Simulation summary

Formula	Space group	Case	Functional	Remark	γ_surf [J m⁻²]
Au2 Rh1 Y1 (100) surface	I-4m2	6.2 Å thin film	DFT (r2SCAN)	-	1.4
SrHfPt	P4/nmm	(100) surface, 11.7 Å film	DFT (PBEsol)	-	1.2
Ca4ZnAl	P4/mmm	(110) surface, 7.8 Å film	DFT (LDA)	doubtful: it includes the strain energy of another functional's geometry	0.7
ordered Mg₀.₂Cd₀.₈Te (11-20) surface	R3m	4.6 Å thin film	PBEsol+D3	doubtful: it includes the strain energy of another functional's geometry	0.4
Mg2 Te3 Zn1 (010) surface	Cc	13.4 Å thin film	DFT (LDA)	doubtful: it includes the strain energy of another functional's geometry	0.5
Ag1 Pd2 Sb1 (110) surface	Fm-3m	4.6 Å thin film	PET-MAD-S 1.6 (machine-learned potential)	-	0.8
As1 P1 Rh1 (100) surface	P2₁/c	10.9 Å thin film	DFT (LDA)	doubtful: it includes the strain energy of another functional's geometry	1.4
Au6 Cu7 (10-11) surface	R-3m	8.4 Å thin film	hybrid DFT (HSE06)	doubtful: it includes the strain energy of another functional's geometry	1.0
As1 Bi1 In2 (110) surface	I-42d	9.2 Å thin film	SevenNet-l3i5 (machine-learned potential)	-	0.3
La5 Pt1 Zn4 (110) surface	P4/mmm	7.8 Å thin film	r2SCAN+SOC	doubtful: it includes the strain energy of another functional's geometry	0.9
NiAu4Cu5	P4/mmm	(110) surface, 8.2 Å film	DFT (r2SCAN)	-	1.4
Nb1 Si6 W2 (110) surface	I4/mmm	6.8 Å thin film	DFT (PBEsol)	-	2.5
Pb5 S2 Se1 Te2 (010) surface	Imm2	6.2 Å thin film	DFT (PBEsol)	-	0.2
Cu1 Ir1 (010) surface	C2/m	8.0 Å thin film	PET-OMat-S (machine-learned potential)	-	2.0
Hf2 N3 Ti2 (001) surface	C2/m	15.2 Å thin film	DFT (r2SCAN)	-	2.2
Ge1 Ti1 (001) surface	Cmcm	5.5 Å thin film	DFT (PBEsol)	-	1.7